## K14TlY10Sc5S30 (space group C2/m)
r2SCAN meta-GGA results
V/N: 24.9 Å^3/atom

## NaLa$_2$BiSeS (space group R3m)
rev-vdW-DF2 results
V/N: 32.4 Å^3/atom

## V$_2$Mo$_3$O$_{14}$ (space group C2)
r²SCAN+U results
V/N: 13.2 Å^3/atom

## Ir$_6$Ga$_2$B (space group Fm$\bar{3}$m)
r²SCAN+rVV10 results
V/N: 13.6 Å^3/atom